Task: estimate the HSE06+D3(BJ) result for V8O19N in P1.
Answer: calculated widest gap near the Fermi level 2.375 eV, calculated gap between filled and empty levels 2.375 eV and largest spin moment on one atom 0.647 μB